Within DD-r2SCAN, Bi replacing Hf (Bi_Hf) in hafnon (HfSiO₄) (spin state with total moment 1 μB for defect charge 0 and 0 μB for defect charge -1) (remark: such barriers missed their lab check, and real ones can be far lower) is found to have a hole capture barrier Eb (classical, CCD, initial charge state q = -1) of 1.00 eV and a Marcus activation energy for hole capture by the defect in charge state -1 of 0.71 eV.
A B-vacancy complex (B_C–Va_C) in C [Fd3̄m] (spin state with total moment 1 μB for defect charge -2 and 0 μB for defect charge -3) was studied in DD-r2SCAN (remark: the pair isn't bound at some charges; an unsure charge correction; such barriers missed their lab check, and real ones can be far lower), where its Eb,n (classical, CC diagram, q = -2 before capture) equals 0.02 eV and its electron capture barrier from Marcus theory (initial charge state -2) equals 0.01 eV.
Within DD-r2SCAN, Fe replacing Ti (Fe_Ti) in rutile TiO₂ (spin state with total moment 4 μB for defect charge +2 and 3 μB for defect charge +1) (remark: one charge is never the lowest (negative U); the spin is unsure; depends on the cell's size; such barriers missed their lab check, and real ones can be far lower) is found to have an Eb,n (classical, CC diagram, q = +2 before capture) of 1.13 eV.
N replacing O (N_O) in hexagonal La₂O₃ (spin state with total moment 1 μB for defect charge +2 and 0 μB for defect charge +1) was studied in DFT-HSE06 (remark: one charge is never the lowest (negative U); such barriers missed their lab check, and real ones can be far lower), where its Eb,n (classical, CC diagram, q = +2 before capture) equals 0.96 eV and its electron capture barrier from Marcus theory (initial charge state +2) equals 0.72 eV.
Within DFT-r2SCAN, Re on Ga's site in zinc-blende GaP [F-43m] (net spin 1 μB at charge +1 and 0 μB at charge 0) (remark: from an extrapolated curve; such barriers missed their lab check, and real ones can be far lower) is found to have a hole capture barrier Eb (classical, CCD, initial charge state q = 0) of 0.03 eV.
The Zn–H complex (Zn_In–Hᵢ) in c-In₂O₃ (In site surrounded by 6 O atoms averaging 2.19 Å away, m_tot(q = +1) = 1 μB, m_tot(q = 0) = 0 μB, q = +1 not in its ground-state configuration) was studied in HISS (remark: the carrier changes its orbital on the way; such barriers missed their lab check, and real ones can be far lower), where its Eb,n (classical, CC diagram, q = +1 before capture) equals 0.27 eV and its electron capture barrier from Marcus theory (initial charge state +1) equals 0.47 eV.
Copper at the boron position in cubic boron nitride [F-43m, cubic] (net spin 3 μB at charge +1 and 2 μB at charge 0) was studied in DFT-r2SCAN (remark: such barriers missed their lab check, and real ones can be far lower), where its hole capture barrier Eb (classical, CCD, initial charge state q = 0) equals 0.01 eV and its Marcus activation energy for hole capture by the defect in charge state 0 equals 0.01 eV.
Vanadium (V, which isn't a vacancy) on Ti's site in tetragonal SrTiO3 [I4/mcm] (net spin 1 μB at charge 0 and 2 μB at charge -1) was studied in DFT-HSE06 (remark: the carrier changes its orbital on the way; depends on the cell's size; may include a distortion of the host itself; from an extrapolated curve; such barriers missed their lab check, and real ones can be far lower), where its hole capture barrier Eb (classical, CCD, initial charge state q = -1) equals 0.62 eV.
Within DD-r2SCAN, the As–N complex (As_N–Nᵢ) in wurtzite GaN (spin state with total moment 1 μB for defect charge 0 and 0 μB for defect charge -1) (remark: the pair isn't bound at some charges; such barriers missed their lab check, and real ones can be far lower) is found to have an Eb,n (classical, CC diagram, q = 0 before capture) of 0.01 eV and an electron capture barrier from Marcus theory (initial charge state 0) of 0.00 eV.
The Mg–P complex (Mg_Si–P_C) in 4H-SiC (on the quasi-cubic site of C and the quasi-cubic site of Si, net spin 1 μB at charge 0 and 0 μB at charge -1) was studied in HISS (remark: from an extrapolated curve; such barriers missed their lab check, and real ones can be far lower), where its hole capture barrier Eb (classical, CCD, initial charge state q = -1) equals 0.28 eV.
The Si–vacancy complex (Si_Hf–Va_O) in HfZrO₄ [Pc] (on the O sublattice with 2 Hf and 1 Zr neighbours, average bond length 2.11 Å, total magnetization 0 μB for q = 0 and 1 μB for q = -1, in a metastable structure at q = -1) was studied in HISS (remark: it has rearranged away from the named sites; such barriers missed their lab check, and real ones can be far lower), where its Eb,n (classical, CC diagram, q = 0 before capture) equals 0.01 eV and its electron capture barrier from Marcus theory (initial charge state 0) equals 0.01 eV.
Within DFT-HSE06, the Ti–N complex (Ti_Hf–Nᵢ) in monoclinic HfO₂ (overall spin moment 1 μB when the defect charge is -2, 0 μB when it is -3, metastable arrangement when it is -2) (remark: one charge is never the lowest (negative U); the same atoms are lower as another defect; the host also self-traps holes; from an extrapolated curve; such barriers missed their lab check, and real ones can be far lower) is found to have a hole capture barrier Eb (classical, CCD, initial charge state q = -3) of 0.22 eV.